When tetragonal ordered Zr4Al0.5Ga0.5 in P4/m is calculated with r²SCAN, the formation energy from the elements is -0.20 eV/atom.
We ran HSE06 on tetragonal ScZnIn2 in P4/mmm and found that its formation energy from the elements is -0.38 eV/atom.